We ran r2SCAN ΔSCF on an O atom (neighbours Ga at 1.94 Å (which has 5 O), In at 2.07 Å (6 O), In at 2.16 Å (6 O); 3.02 Å from the defect) at interstitial H (charge -1; as H on metal; nearest metals In at 1.8 Å, Ga at 1.9 Å, In at 2.5 Å, Zn at 2.6 Å and In at 3.2 Å) in amorphous phase of In-Ga-Zn-O with 2:3:1 cation stoichiometry (remark: not checked against measurements; a learned potential made the glass; usually not the lowest form at this charge; without the cell's charged background, about 0.2 eV higher per unit of positive charge) and found that its XPS chemical shift ΔE_b of the O 1s level relative to its mean in the defect-free film is -0.74 eV.
We ran PBEsol ΔSCF on r2SCAN+rVV10 geometries on a surface O atom (bonded to H and 3 La; donating an H bond to F; 0.2 Å below the adsorbate-free surface's top heavy atom) beside reacted ClF3 (split into ClF2 (on La) and F (on La)) on hydroxylated hexagonal La2O3(0001) (10.0 OH/nm²) (coverage 0.83 per nm²) (remark: its lab check passed, but had no case like this; one of several forms of this termination; the surface is metastable, as it has a lower form; the substrate's O line converged slowly; other products may be lower; a little less sure, as it converged slowly) and found that its E_B(O 1s) − E_B(substrate O 1s) is 1.60 eV.
When an O atom (of a hydroxyl; neighbours In at 2.11 Å (which has 5 O), In at 2.25 Å (4 O), In at 2.46 Å (5 O); H at 1.027 Å; 1.03 Å from the defect) at interstitial H (charge -1; as a hydroxyl; nearest metals In at 2.5 Å, In at 2.7 Å, In at 2.8 Å, In at 2.9 Å and In at 2.9 Å) in amorphous-phase In2O3 is calculated with HSE06 ΔSCF on r2SCAN geometries (remark: a learned potential made the glass; it may ionize in a larger cell; metals trap two of the electrons, and in HSE06 such forms are almost never as stable as charge +1; includes a lasting rearrangement of the glass; without the cell's charged background, about 0.2 eV higher per unit of positive charge), the XPS chemical shift ΔE_b of the O 1s level relative to its mean in the defect-free film is 0.56 eV.
We ran LAK ΔSCF on r2SCAN geometries on a hydroxyl's O at interstitial H (charge +1) in amorphous In-Zn mixed oxide with a molar In-to-Zn ratio of 1:2 (remark: a learned potential made the glass; without the cell's charged background, about 0.2 eV higher per unit of positive charge; some sites aren't minima in HSE06; some sites include a lasting rearrangement of the glass) and found that its mean O 1s core-level binding-energy shift over the 6 sites bonded to 3 Zn (relative to the O mean in the defect-free film) is 1.66 eV.
We ran PBEsol ΔSCF on HSE06 geometries on an O atom (bonded to 3 Si at 1.74 to 1.97 Å; 2.3 Å from the defect's centre; 1.4 Å into the amorphous SiO2 from the interface at the N face (000-1) of GaN) at an O vacancy (charge 0; 2.7 Å into the amorphous SiO2 from the interface at the N face (000-1) of GaN) in a stack of SiO2/GaN stack with interfaces on the polar GaN faces (remark: atoms' shifts narrowly missed their lab check; one small model of the interface) and found that its O 1s CLS vs. mean BE inside defect-free a-SiO2 is 0.90 eV, its ΔE_init(O 1s) relative to the mean binding energy inside defect-free a-SiO2 is 1.96 eV and its final-state contribution to the O 1s core-level shift relative to the mean line inside defect-free amorphous SiO2 is -1.06 eV.
When an O atom (neighbours Ga at 1.84 Å (which has 4 O), In at 2.08 Å (5 O), In at 2.19 Å (5 O); 2.13 Å from the defect) at an O vacancy (charge +2; the missing O was bonded to 2 In and 1 Ga; nearest metals Ga at 2.0 Å, In at 2.3 Å, In at 2.6 Å, Ga at 2.9 Å and Ga at 3.7 Å) in amorphous In-Ga mixed oxide with a molar In-to-Ga ratio of 2:1 is calculated with r2SCAN ΔSCF (remark: not checked against measurements; a learned potential made the glass; without the cell's charged background, about 0.2 eV higher per unit of positive charge), the XPS chemical shift ΔE_b of the O 1s level relative to its mean in the defect-free film is 0.34 eV.
When an O atom (in C9H21O3Ti; bonded to C and Ti) of reacted Ti(OiPr)4 (split into C9H21O3Ti (on O and Zr) and C3H7O (on Zr)) on bare m-ZrO2(-111) surface (coverage 0.56 per nm²) is calculated with PBEsol ΔSCF on r2SCAN+rVV10 geometries (remark: not checked against measurements; other products may be lower), the O 1s XPS chemical shift vs. O bonded to C and Ti in gaseous Ti(O-i-Pr)4 is 0.20 eV.
We ran HSE06 ΔSCF on r2SCAN geometries on the W–Mg complex (W_Hf–Mg_Hf) in ordered Hf0.5Zr0.5O2 (space group Pc) (polar orthorhombic phase, Hf and Zr in alternate (001) planes, charge 0, atom: O with 1 W at 1.79 Å, 1 Zr at 2.33 Å and 1 Mg at 2.44 Å, 1.8 Å from the defect) (remark: such values missed their lab check) and found that its O 1s core-level shift relative to the same site in the perfect crystal is 1.01 eV and its O 1s core-level binding energy shift relative to the average over O sites in the perfect crystal is 0.77 eV.
We ran r2SCAN ΔSCF on an O atom (of a hydroxyl; neighbours Ga at 1.82 Å (which has 4 O), Ga at 2.04 Å (4 O); H at 0.979 Å; 0.98 Å from the defect) at interstitial H (charge -1; as a hydroxyl; nearest metals Ga at 2.4 Å, Ga at 2.6 Å, Ga at 3.0 Å, Ga at 3.4 Å and Ga at 3.4 Å) in amorphous-phase Ga2O3 (remark: a learned potential made the glass; metals trap two of the electrons; includes a lasting rearrangement of the glass; without the cell's charged background, about 0.2 eV higher per unit of positive charge) and found that its XPS chemical shift ΔE_b of the O 1s level relative to its mean in the defect-free film is 1.00 eV.
We ran r2SCAN ΔSCF on an O atom (of a hydroxyl; neighbours Ga at 2.06 Å (which has 5 O), In at 2.12 Å (5 O); H at 0.993 Å; 0.99 Å from the defect) at interstitial H (charge -1; as a hydroxyl; nearest metals Ga at 2.4 Å, In at 2.4 Å, Ga at 2.5 Å, Zn at 2.6 Å and Ga at 2.7 Å) in amorphous phase of In-Ga-Zn-O with 1:4:1 cation stoichiometry (remark: a learned potential made the glass; metals trap two of the electrons, and in HSE06 such forms are almost never as stable as charge +1; without the cell's charged background, about 0.2 eV higher per unit of positive charge) and found that its XPS chemical shift ΔE_b of the O 1s level relative to its mean in the defect-free film is 0.50 eV.
We ran LAK ΔSCF on r2SCAN geometries on an O atom (neighbours Zn at 1.82 Å (which has 4 O), Zn at 1.88 Å (4 O), Zn at 1.92 Å (4 O); 3.14 Å from the defect) at an O vacancy holding one H (charge +1; as H on metal; the missing O was bonded to 4 Zn; nearest metals Zn at 1.8 Å, Zn at 1.9 Å, Zn at 2.6 Å, Zn at 2.7 Å and Zn at 3.1 Å) in amorphous Ga-Zn mixed oxide with a molar Ga-to-Zn ratio of 1:5 (remark: not checked against measurements; a learned potential made the glass; without the cell's charged background, about 0.2 eV higher per unit of positive charge) and found that its XPS chemical shift ΔE_b of the O 1s level relative to its mean in the defect-free film is -0.63 eV.
When an O atom (of a hydroxyl; neighbours Ga at 1.96 Å (which has 5 O), In at 2.17 Å (4 O); H at 0.978 Å; 0.98 Å from the defect) at interstitial H (charge -1; as a hydroxyl; nearest metals Ga at 2.4 Å, In at 2.8 Å, Ga at 2.9 Å, Ga at 3.1 Å and Ga at 3.4 Å) in amorphous In-Ga oxide (In:Ga = 1:2) is calculated with HSE06 ΔSCF on r2SCAN geometries (remark: a learned potential made the glass; metals trap two of the electrons, and in HSE06 such forms are almost never as stable as charge +1; without the cell's charged background, about 0.2 eV higher per unit of positive charge), the XPS chemical shift ΔE_b of the O 1s level relative to its mean in the defect-free film is 0.76 eV.
We ran HSE06 ΔSCF on r2SCAN geometries on Bi on Y's site in cubic Y2O3 (space group Ia-3) (charge 0, on the Y site with 6 O at 2.28 Å, atom: O with 3 Y at 2.24 to 2.34 Å and 1 Bi at 2.37 Å, 2.4 Å from the defect) (remark: such values missed their lab check) and found that its O 1s core-level shift relative to the perfect crystal is -0.06 eV.
We ran r2SCAN ΔSCF on HSE06 geometries on an O atom (bonded to 2 Si at 1.60 Å with an angle of 153°; 2.3 Å from the defect's centre; 1.9 Å into the amorphous SiO2 from the SiO2/HfO2 interface nearest the channel's lower face) at interstitial H (charge -1; 0.6 Å into the amorphous SiO2 from the SiO2/HfO2 interface nearest the channel's lower face) in a stack of HfO2/SiO2 on Si(110) (remark: atoms' shifts narrowly missed their lab check; one small model of the interface) and found that its defect-induced shift in the O 1s binding energy of the same atom is -0.74 eV.
When a hydroxyl's O at interstitial H (charge +1) in amorphous phase of In-Ga-Zn-O with 3:2:1 cation stoichiometry is calculated with LAK ΔSCF on r2SCAN geometries (remark: a learned potential made the glass; without the cell's charged background, about 0.2 eV higher per unit of positive charge; some sites include a lasting rearrangement of the glass), the average O 1s binding energy shift of 32 sites with respect to the O average in the defect-free film is 1.55 eV, the lowest of 32 site-resolved oxygen 1s binding-energy shifts, with the oxygen mean in the defect-free film taken as zero is 0.88 eV, the ΔBE(O 1s) relative to the O mean in the defect-free film (max of 32 sites) is 2.34 eV, the O 1s core-level binding energy shift relative to the O average in the defect-free film, averaged over the 3 sites bonded to 1 Ga and 1 Zn is 1.79 eV, the mean O 1s core-level binding-energy shift over the 4 sites bonded to 2 In (relative to the O mean in the defect-free film) is 1.25 eV and the O 1s core-level binding energy shift relative to the O average in the defect-free film, averaged over the 8 sites bonded to 2 In and 1 Ga is 1.82 eV.
When an added O atom (bonded to 4 Hf at 2.02 to 2.59 Å; 2.8 Å into the amorphous HfO2 from the interface) at interstitial O (charge -2; 2.8 Å into the amorphous HfO2 from the interface) in a stack of amorphous HfO2 on amorphous SiO2 is calculated with PBEsol ΔSCF on HSE06 geometries (remark: atoms' shifts narrowly missed their lab check; one small model of the interface; includes a wider rearrangement of the stack; atoms move off their sites), the O 1s CLS vs. mean BE inside defect-free a-HfO2 is -0.95 eV, the ΔE_init(O 1s) relative to the mean binding energy inside defect-free a-HfO2 is -0.83 eV and the final-state contribution to the O 1s core-level shift relative to the mean line inside defect-free amorphous HfO2 is -0.12 eV.
We ran HSE06 ΔSCF on r2SCAN geometries on an O atom (neighbours Zn at 1.91 Å (which has 4 O), Zn at 2.02 Å (4 O), Zn at 2.03 Å (4 O), In at 2.19 Å (5 O)) in amorphous phase of In-Ga-Zn-O with 1:1:2 cation stoichiometry (defect-free, quenched sample 8) (remark: not checked against measurements; a learned potential made the glass) and found that its XPS chemical shift ΔE_b of the O 1s level relative to its mean in the defect-free film is 0.50 eV.
We ran LAK ΔSCF on r2SCAN geometries on an O atom (bonded to 2 Si at 1.61 to 1.66 Å with an angle of 138°; 2.4 Å from the defect's centre; 3.7 Å into the amorphous SiO2 from the electrode's outer plane) at an O vacancy (1.9 Å into the amorphous SiO2 from the electrode's outer plane) in a stack of amorphous SiO2 between TiN(001) electrodes with 1.7 more O per nm² (remark: atoms' shifts narrowly missed their lab check; one small model of the interface; the shift's zero is unsure by a few tenths of an eV) and found that its ΔBE(O 1s) vs. the defect-free a-SiO2 average at 3–5.5 Å from the metal is -0.99 eV.
We ran PBEsol ΔSCF on r2SCAN+rVV10 geometries on an O atom (in a molecule with no bond to the surface; bonded to H and C; accepting an H bond from O, donating an H bond to O; one of 2 alike) of intact adsorbed ethylene glycol on low-cristobalite SiO2 (101) facet terminated by single silanols at 4.9/nm² (coverage 0.61 per nm²) (remark: not checked against measurements) and found that its core-level O 1s binding-energy shift (relative to O bonded to H and C in gaseous glycol, a mean over 2 such atoms) is 0.10 eV.
We ran r2SCAN ΔSCF on HSE06 geometries on an O atom (bonded to 2 Si at 1.62 to 1.64 Å with an angle of 131°; 2.5 Å from the defect's centre; 2.9 Å into the amorphous SiO2 from the interface) at an O vacancy (charge 0; 2.7 Å into the amorphous SiO2 from the interface) in a stack of SiO2 on Si(001) under 1.5% biaxial compression (remark: atoms' shifts narrowly missed their lab check; one small model of the interface) and found that its O 1s CLS vs. mean BE inside defect-free a-SiO2 is -0.53 eV.
When an O atom (neighbours Ga at 1.85 Å (which has 4 O), Zn at 1.89 Å (4 O), Zn at 1.98 Å (4 O), Ga at 2.17 Å (5 O); 2.5 Å from the defect) at interstitial H (charge -1; as H on metal; nearest metals Ga at 1.6 Å, Zn at 2.2 Å, Ga at 2.5 Å, Zn at 2.9 Å and Zn at 3.0 Å) in amorphous Ga-Zn mixed oxide with a molar Ga-to-Zn ratio of 1:1 is calculated with HSE06 ΔSCF on r2SCAN geometries (remark: not checked against measurements; a learned potential made the glass; usually not the lowest form at this charge; without the cell's charged background, about 0.2 eV higher per unit of positive charge), the XPS chemical shift ΔE_b of the O 1s level relative to its mean in the defect-free film is 0.46 eV.
We ran PBEsol ΔSCF on HSE06 geometries on an O atom (bonded to 2 Si at 1.63 to 1.66 Å with an angle of 164°; 3.5 Å from the defect's centre; 1.0 Å into the amorphous SiO2 from the interface at the Si face (0001) of 4H-SiC) at an O vacancy with added F (charge 0; spin moment 1 μB; 1.0 Å into the amorphous SiO2 from the interface at the Si face (0001) of 4H-SiC) in a stack of SiO2 on 4H-SiC(0001) and (000-1) (remark: atoms' shifts narrowly missed their lab check; one small model of the interface; the mean of any spin-split line) and found that its O 1s CLS vs. mean BE inside defect-free a-SiO2 is -0.50 eV.
We ran PBEsol ΔSCF on r2SCAN+rVV10 geometries on an O atom (in C9H21O3Ti; bonded to C and Ti; one of 2 alike) of the adsorbed product of the step O-H* + Ti(OiPr)4 → O-Ti(OiPr)3* + iPrOH on (001)-oriented monoclinic HfO2 after surface hydroxylation (7.6 × 10¹⁴ OH/cm² in bridging sites) (coverage 0.95 per nm²) (remark: not checked against measurements; the product may have lower forms) and found that its O 1s XPS chemical shift vs. O bonded to C and Ti in gaseous Ti(O-i-Pr)4 is -0.46 eV.
When P on Ge's site next to a vacancy of Ge in α-quartz GeO2 (space group P3121) (charge -3, atom: O with 1 P at 1.47 Å, 1.5 Å from the defect) is calculated with PBEsol ΔSCF on r2SCAN geometries (remark: such values missed their lab check), the O 1s core-level shift relative to the perfect crystal is -2.79 eV.
We ran HSE06 ΔSCF on an O atom (bonded to 2 Si at 1.61 to 1.64 Å with an angle of 158°; 2.2 Å from the defect's centre; at the Si0.75Ge0.25/SiO2 interface at the channel's lower face) at a Si dangling bond (backed by two Ge and one O) with added S (charge -1; 0.9 Å into the amorphous SiO2 from the Si0.75Ge0.25/SiO2 interface at the channel's lower face) in a stack of HfO2/SiO2/Si0.75Ge0.25(001) (channel strained to Si) (remark: atoms' shifts narrowly missed their lab check; one small model of the interface; the alloy is an ordered stand-in) and found that its E_B(O 1s) − mean E_B(O 1s, interior of defect-free a-SiO2 on the upper channel face) is -1.78 eV.
When an O atom (neighbours Ga at 1.82 Å (which has 4 O), Ga at 1.94 Å (4 O), Zn at 2.02 Å (5 O); 3.71 Å from the defect) at interstitial H (charge -1; as H on metal; nearest metals Zn at 1.6 Å, Ga at 1.8 Å, Ga at 2.9 Å, Zn at 3.1 Å and Zn at 3.2 Å) in amorphous Ga-Zn mixed oxide with a molar Ga-to-Zn ratio of 2:1 is calculated with HSE06 ΔSCF on r2SCAN geometries (remark: not checked against measurements; a learned potential made the glass; usually not the lowest form at this charge; without the cell's charged background, about 0.2 eV higher per unit of positive charge), the XPS chemical shift ΔE_b of the O 1s level relative to its mean in the defect-free film is -0.66 eV.
When an O atom (of a hydroxyl; neighbours In at 2.21 Å (which has 6 O), In at 2.23 Å (5 O); H at 0.986 Å; 0.99 Å from the defect) at an O vacancy holding two H (charge +2; as one H on metal and a hydroxyl; the missing O was bonded to 4 In; nearest metals In at 1.9 Å, In at 2.0 Å, In at 2.4 Å, In at 2.6 Å and In at 3.3 Å) in amorphous In-Zn mixed oxide with a molar In-to-Zn ratio of 2:1 is calculated with LAK ΔSCF on r2SCAN geometries (remark: a learned potential made the glass; includes a lasting rearrangement of the glass; without the cell's charged background, about 0.2 eV higher per unit of positive charge), the XPS chemical shift ΔE_b of the O 1s level relative to its mean in the defect-free film is 1.43 eV.
We ran HSE06 ΔSCF on an O atom (bonded to 1 H at 0.97 Å, 1 Zn at 2.00 Å, 1 In at 2.13 Å and 1 Hf at 2.37 Å; bonded to the added H; 0.1 Å into the amorphous InGa3Zn2O8 from the interface) at a Ga vacancy with added 3 H (charge +3; spin moment 1 μB; 2.4 Å into the amorphous InGa3Zn2O8 from the interface) in a stack of HfO2 on InGa3Zn2O8 (both amorphous) (remark: atoms' shifts narrowly missed their lab check; one small model of the interface; the mean of any spin-split line; includes a wider rearrangement of the stack; an unsure alignment; atoms move off their sites) and found that its defect-induced shift in the O 1s binding energy of the same atom is 2.80 eV.
We ran HSE06 ΔSCF on r2SCAN geometries on an O atom (neighbours Zn at 1.89 Å (which has 4 O), Zn at 2.02 Å (4 O), Ga at 2.02 Å (5 O), Zn at 2.03 Å (4 O); 3.12 Å from the defect) at an O vacancy with one H 3.6 Å away (charge -1; as H on metal; the missing O was bonded to 4 Zn; the metals nearest to the vacant site are Zn at 1.6 Å, In at 1.6 Å, Zn at 1.9 Å, Zn at 3.3 Å and Zn at 3.5 Å) in amorphous phase of In-Ga-Zn-O with 1:3:6 cation stoichiometry (remark: not checked against measurements; a learned potential made the glass; metals trap two of the electrons, and in HSE06 such forms are almost never as stable as charge +1; without the cell's charged background, about 0.2 eV higher per unit of positive charge) and found that its XPS chemical shift ΔE_b of the O 1s level relative to its mean in the defect-free film is -0.40 eV.
We ran PBEsol ΔSCF on HSE06 geometries on an O atom (bonded to 2 Si at 1.60 Å with an angle of 158°; 4.2 Å from the defect's centre; 3.0 Å into the amorphous SiO2 from the SiO2/HfO2 interface nearest the channel's upper face) at a Si dangling bond (backed by two Si and one Ge) with added F (charge 0; 0.2 Å into the amorphous SiO2 from the Si0.5Ge0.5/SiO2 interface at the channel's upper face) in a stack of HfO2/SiO2/Si0.5Ge0.5(001) (channel strained to Si) (remark: atoms' shifts narrowly missed their lab check; one small model of the interface; the alloy is an ordered stand-in) and found that its defect-induced shift in the O 1s binding energy of the same atom is -0.04 eV, its O 1s core-level shift in the initial-state approximation, with respect to the same atom in the absence of the defect is -0.06 eV and its contribution of final-state screening to the oxygen 1s XPS shift compared with the same atom without the defect is 0.02 eV.